Formula & System & Theory & Remark & Result \\
\hline
Ru(0001) (clean surface) & reaction Hhfac → hfac* + H* (by O-H scission; Hhfac = hexafluoroacetylacetone (enol)), supercell area 1.01 nm², p_gas = 10 Pa & transition-state theory on rev-vdW-DF2//r²SCAN+rVV10 & this method missed its lab check on sticking probabilities; with estimated vibrations & log10 of the rate constant of the reaction from the adsorbed state in s⁻¹ (250 °C) 7.5 \\
Cu2O(100) with 5.6 bridging OH per nm² (a model of copper's native oxide) & reaction O-H* + RuCp2 → O-Ru(C5H5)* + CpH (RuCp2 = bis(cyclopentadienyl)ruthenium), 1.43 nm² cell, gas at 10 Pa & transition-state theory on rev-vdW-DF2//r²SCAN+rVV10 & this method missed its lab check on sticking probabilities; with estimated vibrations & log10 of the rate constant of the reaction from the adsorbed state in s⁻¹ (250 °C) -5.5 \\
amorphous Al2O3 with 7.2×10¹⁴ OH/cm² & reaction HBpin → B(pin)* + H* (HBpin = pinacolborane), supercell area 1.11 nm², p_gas = 10 Pa & transition-state theory on optB88-vdW//r²SCAN+rVV10 & r2SCAN+rVV10 missed its lab check on sticking probabilities; includes a surface proton's move; one patch of a glass that a learned potential made; the slab has a lower form; with estimated vibrations & log10 of the rate constant of the reaction from the adsorbed state in s⁻¹ (250 °C) 6.1 \\
dehydrated surface of amorphous SiO2 bearing strained, exposed Si centers and 1.4 free OH groups per square nanometer & reaction HfCl4 → HfCl3* + Cl* at a full inhibitor layer of butanethiol (bound by BuSH → C4H9S* + H*; 0.7 per nm²), supercell area 1.45 nm², p_gas = 10 Pa & transition-state theory on HSE06-D3(BJ)//r²SCAN+rVV10 & not checked against measurements; from a constrained structure, not a true saddle; one patch of a glass that a learned potential made; the slab has a lower form; with estimated vibrations & log10 of the rate constant of the reaction from the adsorbed state in s⁻¹ (250 °C) 12.1 \\
W(110) (clean surface) & reaction [C5H14NSi]* + AlEt3 → Et* + [C5H14NSi]AlEt2* (AlEt3 = triethylaluminium) at a full inhibitor layer of (dimethylamino)trimethylsilane (bound by SiMe3(NMe2) → SiC5H14N* + ½ H2; 2.0 per nm²), supercell area 1.48 nm², p_gas = 10 Pa & transition-state theory on rev-vdW-DF2//r²SCAN+rVV10 & not checked against measurements; with estimated vibrations & log10 of the rate constant of the reaction from the adsorbed state in s⁻¹ (250 °C) -7.7 \\
amorphous HfO2 with 6.7×10¹⁴ OH/cm² & reaction HfCl4 → HfCl3* + Cl* at a full inhibitor layer of butanethiol (bound by BuSH + OH* → C4H9S* + H2O; 3.3 per nm²), supercell area 1.19 nm², p_gas = 10 Pa & transition-state theory on optB88-vdW//r²SCAN+rVV10 & not checked against measurements; an unconfirmed saddle; one patch of a glass that a learned potential made; with estimated vibrations & log10 of the rate constant of the reaction from the adsorbed state in s⁻¹ (250 °C) 5.3 \\
amorphous Si3N4 with 4.3 NH2 and 4.3 NH per nm² & reaction [CH3O3S]* + MoO2Cl2 → Cl* + [CH3O3S]MoO2Cl at a full inhibitor layer of methanesulfonic acid (bound by MeSO3H + NH2* → CH3SO3* + NH3; 3.4 per nm²), less one molecule per cell,, 1.16 nm² cell, gas at 10 Pa & transition-state theory on rev-vdW-DF2//r²SCAN+rVV10 & not checked against measurements; its edge-sharing tetrahedra may be unusually reactive; one patch of a glass that a learned potential made; the slab has a lower form; with estimated vibrations & log10 of the rate constant of the reaction from the adsorbed state in s⁻¹ (400 °C) -4.7 \\
amorphous TiO2 with 4.1 OH per nm² & reaction MoO2Cl2 → MoO2Cl* + Cl*, 1.46 nm² cell, gas at 10 Pa & transition-state theory on HSE06-D3(BJ)//r²SCAN+rVV10 & r2SCAN+rVV10 missed its lab check on sticking probabilities; one patch of a glass that a learned potential made; with estimated vibrations & log10 of the rate constant of the reaction from the adsorbed state in s⁻¹ (250 °C) 8.7 \\
hydroxylated monoclinic ZrO2(-111), with 4.5 bridging OH per nm² & reaction [C6H6N]* + Hf(NMe2)4 → NMe2* + [C6H6N]Hf(NMe2)3* (Hf(NMe2)4 = tetrakis(dimethylamido)hafnium) at a full inhibitor layer of aniline (bound by aniline + OH* → C6H6N* + H2O; 2.3 per nm²), 1.33 nm² cell, gas at 10 Pa & transition-state theory on HSE06-D3(BJ)//r²SCAN+rVV10 & not checked against measurements; from a constrained structure, not a true saddle; the top may be a constrained point on the way into the layer; with estimated vibrations & log10 of the rate constant of the reaction from the adsorbed state in s⁻¹ (250 °C) 2.4 \\
amorphous WO3 slab with a surface OH density of 4.1 per nm², modeling the native oxide on tungsten & reaction HfCp(OMe)3 → Hf(C5H5)(OMe)2* + OMe* (HfCp(OMe)3 = (cyclopentadienyl)trimethoxohafnium), supercell area 1.46 nm², p_gas = 10 Pa & transition-state theory on HSE06-D3(BJ)//r²SCAN+rVV10 & r2SCAN+rVV10 missed its lab check on sticking probabilities; a lower path may exist; a structure isn't fully relaxed; one patch of a glass that a learned potential made; other bonds change too; the adsorbed molecule has a nearly broken bond; with estimated vibrations & log10 of the rate constant of the reaction from the adsorbed state in s⁻¹ (250 °C) 9.4 \\
bare Si(100) in the p(2×2) buckled-dimer reconstruction & reaction Si2H6 → SiH3* + SiH3*, supercell area 1.18 nm², p_gas = 10 Pa & transition-state theory on HSE06-D3(BJ)//r²SCAN+rVV10 & r2SCAN+rVV10 missed its lab check on sticking probabilities; a lower path may exist; an approximate top, which may be no true saddle & log10 of the rate constant of the reaction from the adsorbed state in s⁻¹ (250 °C) 5.5 \\
a-Si2N2O (NH2: 1.7 nm⁻², OH: 3.4 nm⁻², NH: 3.4 nm⁻²) & reaction N-H* + PH3 → N-PH2* + H2, supercell area 1.18 nm², p_gas = 10 Pa & transition-state theory on optB88-vdW//r²SCAN+rVV10 & r2SCAN+rVV10 missed its lab check on sticking probabilities; its edge-sharing tetrahedra may be unusually reactive; one patch of a glass that a learned potential made; the slab has a lower form & log10 of the rate constant of the reaction from the adsorbed state in s⁻¹ (250 °C) -11.0 \\